Calculated properties

crystal; symmetry; system; method; remark; result
AlN (aluminum nitride); -; (Ga_Al + V_N) complex, charge -2, spin 1/2, about Cs symmetry, nucleus: Ga with 3 N at 2.03 to 2.06 Å, part of the defect, 2.75 Å from the atom with the most spin; r2SCAN on HSE06 geometries; -; "⁶⁹Ga quadrupole coupling constant -31.7 MHz; atomic spin population (Voronoi partitioning) 0.053 electrons"
TiAlN2; I41/amd, No. 141; Ga_N, chemically ordered alloy; optB86b-vdW on r2SCAN geometries; not checked against measurements; heat of solution of gallium (references: bulk Ga, N2) 9.38 eV
the reaction CH2CHNCH2* → CH2NCHCH* + H* on Al-terminated Ni2Al3(10-11); -; -; harmonic transition-state theory on r2SCAN+rVV10//rev-vdW-DF2; the same calculation in rev-vdW-DF2 missed its lab check on barriers; "log10(k_f/s⁻¹) at 200 °C -0.8; log10(k_f/s⁻¹) at 300 °C 1.6; log10(k_f/s⁻¹) at 400 °C 3.3; log10 of the reverse rate constant in s⁻¹ at 300 °C, per site at unit coverages 3.1; reactive sticking coefficient at 300 °C (log10) 0.0"
excess argon atom in a-Ta4N5; -; in one cell, at the most stable site, with nearby atoms Ta 2.64, N 2.76, Ta 2.95, N 2.96, N 3.03, N 3.03, Ta 3.23, Ta 3.37 Å away, without zero-point energy; PBEsol on rescaled r2SCAN geometries; "not checked against measurements; a cell of the glass isn't fully settled; a most stable site has a host atom moved to another place, and a lower one may have been missed; a learned potential made the glass"; E_sol per atom at the most stable site, Ar gas reference 2.05 eV
V_O–F complex near the m-HfO2(001)/a-SiO2 interface; -; 0.6 Å from interface 1 on the amorphous SiO2 side; HSE06; "one site in one model; not checked against measurements"; "binding energy (positive if bound) relative to interstitial F 4.7 Å into the amorphous SiO2 (Fermi level at the VBM of monoclinic HfO2) 2.52 eV; binding energy (positive if bound) relative to interstitial F 4.7 Å into the amorphous SiO2 (Fermi level at mid-gap of monoclinic HfO2) 2.52 eV"
elementary step Si3H8* → SiH3SiH2* + SiH3* on CoSi(100) (Co/Si termination) precovered with 1.3 N,N'-diisopropylacetamidinate per nm²; -; 1.56 nm² cell, iPr-amd: N,N'-diisopropylacetamidinate; harmonic transition-state theory on rev-vdW-DF2; "this method missed its lab check on clean surfaces' barriers; an adsorbate has partly split; an adsorbed state may be short-lived; it may split as it lands"; "log10(k_f/s⁻¹) at 200 °C 8.7; log10(k_f/s⁻¹) at 300 °C 9.4; log10(k_f/s⁻¹) at 400 °C 10.0"
peracetic acid oxidation of the Si–H bond of the Si model cluster SiH(SiH3)F–H in aqueous solution; -; reactants plus 3 explicit H2O, etchant conc. 1 M, multistep oxidative route; B3LYP-D4/C-PCM; this method missed its lab check; Gibbs free energy increase at 25 °C between the two points that define the ωB97M-V barrier 71.1 kJ/mol
Bi atom inserted into amorphous W36Si14N50; -; relaxed from the largest voids, site-averaged; RPBE on r2SCAN geometries; "the same calculation in r2SCAN missed its lab check; a learned potential made the glass; a lower path may be missing; the glass settled further at some sites; single hops understate the barrier to diffusion"; migration barrier of the lowest-energy single hop, relative to its starting site 2.06 eV
Ge (germanium); -; Au_Ge, at the measured lattice, charge 0, spin 1/2, about Cs symmetry, nucleus: Ge with 4 Ge at 2.44 to 2.45 Å, 4.0 Å from the atom with the most spin, mean of 2 alike; HSE06; "sensitive to the k-mesh; the isotropic part lacks core polarization"; "smallest-magnitude principal value of the ⁷³Ge hyperfine tensor -3.51 MHz; intermediate-magnitude principal value of the ⁷³Ge hyperfine tensor -3.57 MHz; ⁷³Ge principal hyperfine coupling constant (largest in magnitude) -6.74 MHz"
Si (silicon); -; (Se_Si + Cl_i) complex, charge 0, spin 1/2, about Cs symmetry, nucleus: Se with 3 Si at 2.41 to 2.47 Å and 1 Cl at 2.69 Å, part of the defect, 2.46 Å from the atom with the most spin; r2SCAN on HSE06 geometries; "probably depends on the cell's size; sensitive to the k-mesh; the isotropic part lacks core polarization; in a test radical the isotropic part was over 25% off the all-electron value"; "A_iso(⁷⁷Se) 392 MHz; axial part b of the ⁷⁷Se hyperfine interaction (A∥ = a_iso + 2b) 25.8 MHz"
gas-phase ion-pair formation e⁻ + Ti(NMe2)3(O2CH) → Ti(NMe2)2(O2CH)⁻ + NMe2⁺ (rearranged) + e⁻; -; -; ωB97M-V//ωB97X-D3(BJ); "not checked against measurements; a ground state's spin is unsure"; thermochemical threshold at 0 K 8.32 eV
reaction cyclo[CCHCH2CHCHCHCHCH]* → cyclo[CCCH2CHCHCHCHCH]* + H* on Al/Cu-terminated θ-CuAl2(101); -; -; rev-vdW-DF2; not checked against measurements; reaction energy E_rxn, non-interacting separate adsorbates 0.13 eV
Pt(CH3)2 + HBr → PtH(CH3)2Br (gas phase, oxidative addition); -; -; ωB97X-D3(BJ); the path may end in a higher isomer of the product; Hirshfeld charge of the platinum atom in the product 0.40 e
amorphous GeO2 network; -; one Ar atom, static geometry at the minimum-energy site of one simulation cell, centre 2.87 Å from the closest atom of the guest-free glass, closest contact Ar···O = 2.99 Å; r2SCAN+rVV10; a learned potential made the glass; "net Bader charge of the argon atom 0.00 e; largest shift in position of a host atom 0.22 Å; glass strain energy 0.02 eV"
polar orthorhombic (Pca21) ZrO2 with Zn on 3.12% of the cation sites and Mo on 3.12% of the cation sites; -; stress-free, one quasi-random Zr30ZnMoO64 cell, lowest unconstrained path found for polarization reversal in 32 formula units; r2SCAN+rVV10; not checked against measurements; ferroelectric switching energy barrier 17.1 meV per formula unit
bare Co(0001); -; recoil ejection of Co from the surface, kick 25° from the outward normal at a random open azimuth to the Co atom, which has 9 Co-Co bonds to the surface and is outermost, 0.63 nm² cell at 0 K, one trajectory after a recoil of 7.9 eV; r2SCAN molecular dynamics; -; "normal kinetic energy of the Co atom at 104.24 fs 1.18 eV; normal kinetic energy of the Co atom at 131.43 fs 0.70 eV; normal kinetic energy of the Co atom at 169.38 fs 0.40 eV"
amorphous In-Ga oxide (In:Ga = 1:5); -; "Ga atom (neighbours O at 1.79, 1.85, 1.86 and 1.96 Å; nearest metal Ga at 2.90 Å; 1.8 Å from the defect) at an O vacancy (charge +2; the missing O was bonded to 3 Ga; nearest metals Ga at 1.8 Å, Ga at 2.0 Å, Ga at 2.3 Å, Ga at 2.5 Å and Ga at 3.2 Å)"; LAK on r2SCAN geometries; "such values missed their lab check; a learned potential made the glass; includes a lasting rearrangement of the glass"; "quadrupole interaction constant C_Q of the ⁷¹Ga nucleus -24.5 MHz; EFG tensor asymmetry 0.62"
NiSi (nickel monosilicide); Pnma, No. 62; Pt diffusing by the vacancy mechanism, Pt on an Si site next to an Si vacancy, the lowest-energy complex having Pt shifted to Ni's site, axis order b < a < c; r²SCAN; "not checked against measurements; activation energies built on it missed their lab check"; "activation energy for migration in the [010] direction 1.38 eV; upper-bound activation energy for migration in three dimensions 1.87 eV; energy of the highest solute–vacancy exchange transition state above the lowest-energy solute–vacancy pair 1.38 eV"
HfZrO4; Pc; Rh on Hf's site, net spin 0 μB at charge -1 and 1 μB at charge -2; HISS; -; "mass-weighted atomic displacement between the relaxed -1 and -2 charge states 2.96 amu^½ Å; ΔR_max between charge states -1 and -2 0.34 Å"
monoclinic hafnia; -; (La_Hf + Zr_Hf) complex, defect charge +2, electron spin 3/2, point symmetry ~C1; PBEsol on HSE06 geometries; -; "sum of Hf atomic spin populations -0.07 electrons; sum of La atomic spin populations 0.05 electrons; sum of O atomic spin populations 3.04 electrons; sum of Zr atomic spin populations -0.02 electrons"
NbAl3 (niobium trialuminide); I4/mmm, No. 139; D0₂₂ lattice under equibiaxial tension in (001), out-of-plane stress relaxed; r²SCAN; -; "average biaxial true stress at 12% equibiaxial strain 22.8 GPa; average biaxial true stress at 14% equibiaxial strain 23.5 GPa; average biaxial true stress at 16% equibiaxial strain 22.7 GPa"
amorphous SiO2 with 4.1 F atoms/nm²; -; "C atom (bonded to H and 2 N; C-N 1.31 to 1.36 Å) of intact adsorbed 1,2,4-triazole, adsorbed at an areal density of 0.69/nm²"; PBEsol ΔSCF on r2SCAN+rVV10 geometries; "not checked against measurements; one small patch, and a learned potential made the glass; the surface is metastable, as it has a lower form"; core-level C 1s binding-energy shift (relative to C bonded to H and 2 N in gaseous triazole, 1.32 and 1.36 Å from its heavy neighbours) 0.98 eV
amorphous gallium-zinc oxide (2:1 Ga:Zn); -; "Ga atom (neighbours O at 1.80, 1.87, 1.88 and 1.88 Å; nearest metal Ga at 2.87 Å; 2.11 Å from the defect) at an O vacancy (charge +2; the missing O was bonded to 2 Ga and 2 Zn; nearest metals Ga at 2.1 Å, Zn at 2.2 Å, Ga at 2.4 Å, Ga at 3.5 Å and Zn at 3.5 Å)"; HSE06 on r2SCAN geometries; "such values missed their lab check; a learned potential made the glass; includes a lasting rearrangement of the glass"; "quadrupole interaction constant C_Q of the ⁷¹Ga nucleus 29.8 MHz; EFG tensor asymmetry 0.81"
amorphous In-Ga-Zn-O (In:Ga:Zn = 2:1:3); -; O atom (neighbours In at 2.14 Å (which has 5 O), In at 2.24 Å (6 O), In at 2.26 Å (5 O), In at 2.30 Å (6 O)), defect-free quenched configuration #4; r2SCAN ΔSCF; "not checked against measurements; a learned potential made the glass"; core-electron binding energy shift ΔCEBE of O 1s from the O mean in the defect-free film -0.08 eV
P-substituted CdTe (F-43m, 1.56% P occupancy on the Te site, 2.3×10²⁰ cm⁻³); -; ordered doping with neutral centers, lattice parameters constrained to undoped r2SCAN+rVV10 values, excluding spin-orbit coupling; r²SCAN; not checked against measurements; "doping-induced valence band edge shift (aligned at the host cores) 0.033 eV; remaining spectral weight at the top of the valence band 96 %; P character of the VBM 2.9 %; doping-induced conduction band edge shift (aligned at the host cores) 0.011 eV; conduction-band-edge spectral weight after doping 100 %; P share of the CB edge 0.8 %"
TiSi2(111) surface reaction SiHCl3* → SiCl3* + H* (C54 structure, Si-terminated slab, 13.2 at./nm² of preadsorbed F); -; supercell area of 1.36 nm²; harmonic transition-state theory on RPBE//rev-vdW-DF2; "the barrier may be too high, as the path starts above the reactants' lowest state; the surface itself rearranges; counts from the reactant's rearranged layer; the top may be too high, as its layer is in a higher form than the reactant's; the search may have missed a lower arrangement of the layer; may include a further rebuilding of the surface; the layer is metastable; may be too fast, as any rise to the separated fragments isn't counted"; base-10 logarithm of the reaction probability per incident gas molecule at 300 °C, if not blocked by the layer -29.7
cluster of 6 Sn atoms on a single layer of 1T-SnS2; -; lowest-energy structure found, unreacted with the surface; r2SCAN+rVV10; this method missed its lab check; "binding energy per atom relative to isolated adatoms (positive = bound) 0.49 eV; single-atom removal energy, referenced to an isolated adatom on the surface 0.92 eV; binding energy per atom relative to free atoms (positive = bound) 2.81 eV; energy to split into supported clusters of 4 and 2 atoms 1.01 eV; energy to split into supported clusters of 3 and 3 atoms 1.27 eV"
bare (111)B face of GaAs reconstructed with 2×2 periodicity; -; reaction H2O(g) → OH* + H* (dissociative adsorption) at two atoms of one trimer (bare As and bare As), 1.66 nm² supercell; r2SCAN+rVV10; "this method missed its lab check on barriers; other bonds change too"; backward reaction barrier 0.46 eV
P on C's site with added H near the interface of SiO2 on 4H-SiC(11-20); -; 2.1 Å into the 4H-SiC from interface 1; HSE06; one site in one model; spin-only total magnetic moment of the supercell, charge state -2 0.00 μ_B
reaction MoCp2Cl2* → Mo(cyclo[CCHCHCHCH])CpCl2* + H* on Mo(110) precovered with 11.4 H per nm²; -; supercell area of 1.75 nm²; r2SCAN+rVV10//rev-vdW-DF2; "the same calculation in rev-vdW-DF2 missed its lab check on clean surfaces' barriers; an adsorbed state may be short-lived"; energy barrier for the surface reaction from the adsorbed initial state 0.93 eV
Ge-substituted AlSb (F-43m, 1.56% Ge occupancy on the Al site, 2.7×10²⁰ cm⁻³); -; ordered doping with neutral centers, lattice parameters constrained to undoped r2SCAN+rVV10 values, excluding spin-orbit coupling; LAK on r2SCAN geometries; not checked against measurements; "CB velocity ratio (doped/undoped, corrected for zone folding, at the E_F expected for 1 e⁻ per dopant) 0.98; fraction of spectral weight remaining in the unfolded conduction band at the one-electron-per-dopant filling level 90 %; Ge contribution to the conduction band at the energy reached by filling it with one electron per dopant 2.2 %; conduction-band character from the original atom on the dopant site before substitution, at the one-electron-per-dopant Fermi level 0.7 %"
TaO(OH)2-NHTaO(OH)2 + HF2⁻ reaction in water (Ta–N cleavage, cluster model of an oxidized Ta nitride surface); -; pathway with the entering group first bound to the metal, at 1 M etchant with 3 more explicit waters; B3LYP-D4/C-PCM; "this method missed its lab check; the metal has fewer neighbors than in many solids, so may react far more easily than its film; the metal may hold too few waters; ωB97M-V's barriers on metals are below measured ones; forms with a further bridge, which can be much lower, were left out"; Gibbs free energy increase at 25 °C between the two points that define the ωB97M-V barrier 41.3 kJ/mol